Simulation summary

| compound | space group | system | functional | remark | result |
|---|---|---|---|---|---|
| strontium mercury oxide SrHgO₂ | - | thin (112̄0)-oriented layer, about 12 Å thick | optB88-vdW | - | calculated band gap 1.9 eV |
| tetragonal lanthanum rhodium zinc silicide LaRh₂ZnSi | P4/nmm, no. 129 | - | r²SCAN+rVV10+SOC | - | density of states within about 0.4 eV of the Fermi level 0.419 states/eV per atom |
| monoclinic Ge4 S1 Se3 | Pc, no. 7 | neutral germanium monovacancy (site 2 of 4), 32-atom cell, from the pure elements | vdW-DF-C09 | doubtful: it includes the strain energy of another functional's geometry | formation energy 1.6 eV |
| Sc2LiAgSe4 | Ima2 | - | HSE06 | - | mean distance from Li to its 4 nearest neighbours 2.551 Å |
| hexagonal Gd2O2S | P-3m1 | (11-20) surface, 5.7 Å film | HSE06 | - | electron affinity 1.8 eV |
| TiAg2 | P6/mmm | (10-11) surface, 4.5 Å film | HSE06 | doubtful: it includes the strain energy of another functional's geometry | surface energy 1.1 J/m2 |
| trigonal calcium magnesium oxide Ca₂MgO₃ | P3̄m1, no. 164 | - | evGW0@PBEsol | - | calculated widest gap near the Fermi level 6.392 eV; calculated gap between filled and empty levels 6.392 eV |
| cubic lead silicide Pb₂Si | Fm3̄m, no. 225 | - | r²SCAN | - | lattice constant a 7.085 Å; density 8.265 g/cm³; mean distance to the nearest neighbour 3.068 Å; mean distance from Pb to its 4 nearest neighbours 3.068 Å |